{"formula": "triclinic C12H14N10O", "sg": "P-1", "xc": "r2SCAN+rVV10", "me* (DOS) [m_e]": 5.5, "NC (300 K) [per cm³]": 3.2e+20, "energy difference between the first and second conduction bands [eV]": 0.02, "hole mass [m_e]": 20, "hole density-of-states effective mass [m_e]": 12, "hole effective density of states (Nv) at 300 K [per cm³]": 1e+21}